First-principles data

crystal; space group; system; functional; remark; result
W3SiGe5; C2; +1.8% shear strain between [001] and [010]; PET-MAD-S 1.6 (machine-learned potential); -; "strain energy per atom 1.906 meV atom⁻¹; shear stress component 2.327 GPa"
K2BaMo2O8; R-3m; -1% uniaxial strain along [1-100]; PBEsol; -; "strain energy per atom 0.191 meV atom⁻¹; σ_uniaxial (tensile > 0) -0.362 GPa"
BaLaNO; R3m; +1.5% biaxial strain in the (10-10) plane; MACE-MPA-0 (machine-learned potential); -; "strain energy per atom 4.319 meV atom⁻¹; average in-plane stress (tensile positive) 2.207 GPa"
BaTiNb2O8; P-3m1; +3% uniaxial strain along [11-20]; PBEsol; -; "strain energy per atom 3.885 meV atom⁻¹; σ_uniaxial (tensile > 0) 2.554 GPa"
B3NP2; Imm2; +3% uniaxial strain along [010]; PET-MAD-S 1.6 (machine-learned potential); -; "strain energy per atom 12.41 meV atom⁻¹; σ_uniaxial (tensile > 0) 13.58 GPa"
Li2CdSnBr6; R3; +1.5% biaxial strain in the (10-10) plane, other dimensions held; r2SCAN; -; "strain energy per atom 2.151 meV atom⁻¹; average in-plane stress (tensile positive) 0.803 GPa"
RbInO2; R-3m; +3% uniaxial strain along [0001], other dimensions held; r2SCAN+rVV10; -; "strain energy per atom 7.141 meV atom⁻¹; σ_uniaxial (tensile > 0) 5.154 GPa"
15R-SiC; -; +1.6% biaxial strain in the (11-20) plane; r2SCAN+D3(BJ); -; "strain energy per atom 9.364 meV atom⁻¹; average in-plane stress (tensile positive) 8.954 GPa"
ScRhAu2; P4/mmm; -3% uniaxial strain along [110]; r2SCAN; doubtful; strain energy per atom 7.325 meV atom⁻¹
cuprite Cu2O; -; +0.75% uniaxial strain along [111]; LDA+U; -; "strain energy per atom 0.027 meV atom⁻¹; σ_uniaxial (tensile > 0) 0.078 GPa"
wurtzite CdS; P6_3mc; +3% biaxial strain in the (0001) plane; Stillinger-Weber (force field); -; "strain energy per atom 18.35 meV atom⁻¹; average in-plane stress (tensile positive) 3.786 GPa"
Na2Pd3O4; Immm; +2% uniaxial strain along [001]; r2SCAN+D3(BJ); -; "strain energy per atom 1.729 meV atom⁻¹; σ_uniaxial (tensile > 0) 2.265 GPa"
RbTaF6; Fm-3m; +3% uniaxial strain along [111], other dimensions held; PET-MAD-S 1.6+D3(BJ) (machine-learned potential); -; "strain energy per atom 1.880 meV atom⁻¹; σ_uniaxial (tensile > 0) 0.757 GPa"
NbZr2C; Cmcm; +2% biaxial strain in the (010) plane; PET-OMat-S (machine-learned potential); -; "strain energy per atom 10.14 meV atom⁻¹; average in-plane stress (tensile positive) 4.614 GPa"
wurtz-stannite Cu2CdSiSe4; -; +6.75% shear strain between [100] and [001]; PET-OMat-S (machine-learned potential); -; "strain energy per atom 6.989 meV atom⁻¹; shear stress component 1.420 GPa"
B2NP; P3m1; +3% biaxial strain in the (11-20) plane; WC; -; "strain energy per atom 26.75 meV atom⁻¹; average in-plane stress (tensile positive) 15.01 GPa"
half-Heusler TiPtGe; F-43m; +3% biaxial strain in the (110) plane; SCAN+rVV10; -; "strain energy per atom 28.59 meV atom⁻¹; average in-plane stress (tensile positive) 8.435 GPa"
1T-HfS2; P-3m1; +1.5% shear strain between [1-100] and [11-20]; rVV10; -; "strain energy per atom 0.893 meV atom⁻¹; shear stress component 0.844 GPa"
MoN; P63/mmc; +2.4% biaxial strain in the (10-10) plane; PET-OMAD-S (machine-learned potential); -; "strain energy per atom 22.93 meV atom⁻¹; average in-plane stress (tensile positive) 15.41 GPa"
CaSnO3; R-3; +2% biaxial strain in the (0001) plane; PET-OMAD-S (machine-learned potential); -; "strain energy per atom 9.142 meV atom⁻¹; average in-plane stress (tensile positive) 5.576 GPa"
Mg2CdZn3Te6; P3m1; +0.8% biaxial strain in the (0001) plane; PBEsol; -; "strain energy per atom 0.951 meV atom⁻¹; average in-plane stress (tensile positive) 0.616 GPa"
Cs2AgAs; Cmcm; +1.5% biaxial strain in the (001) plane; r2SCAN+D4; -; "strain energy per atom 1.700 meV atom⁻¹; average in-plane stress (tensile positive) 0.484 GPa"
Cs4TlI4Cl; I4; -0.8% uniaxial strain along [100]; LDA; -; "strain energy per atom 0.183 meV atom⁻¹; σ_uniaxial (tensile > 0) -0.154 GPa"
Li2TlAlSe4; I-4; -2% biaxial strain in the (001) plane; MS2; -; "strain energy per atom 2.560 meV atom⁻¹; average in-plane stress (tensile positive) -0.813 GPa"
2H-BaNiO3; -; -0.75% biaxial strain in the (10-10) plane; optB86b-vdW; -; "strain energy per atom 1.263 meV atom⁻¹; average in-plane stress (tensile positive) -1.694 GPa"
RbTlIn2Cl4; P2/m; +1.2% biaxial strain in the (010) plane; r2SCAN; -; "strain energy per atom 0.763 meV atom⁻¹; average in-plane stress (tensile positive) 0.299 GPa"
FeGe2; I4/mcm; -2.4% uniaxial strain along [001]; HSE06; doubtful; "strain energy per atom 4.930 meV atom⁻¹; σ_uniaxial (tensile > 0) -4.482 GPa"
Ga3AlNAs3; Pm; -0.5% biaxial strain in the (001) plane; r2SCAN; -; "strain energy per atom 0.572 meV atom⁻¹; average in-plane stress (tensile positive) -0.968 GPa"
MgZn4SSe4; I-4m2; +2% uniaxial strain along [001]; r2SCAN; -; "strain energy per atom 1.410 meV atom⁻¹; σ_uniaxial (tensile > 0) 1.020 GPa"
orthorhombic perovskite BaTiO3; -; +2.25% shear strain between [100] and [001]; PBEsol; -; "strain energy per atom 1.839 meV atom⁻¹; shear stress component 2.316 GPa"
GaN; -; +2.4% uniaxial strain along [1-100]; r2SCAN; -; "strain energy per atom 5.922 meV atom⁻¹; σ_uniaxial (tensile > 0) 7.151 GPa"
RbMgAgTe2; I-4m2; +0.5% uniaxial strain along [001]; SCAN; -; "strain energy per atom 0.045 meV atom⁻¹; σ_uniaxial (tensile > 0) 0.160 GPa"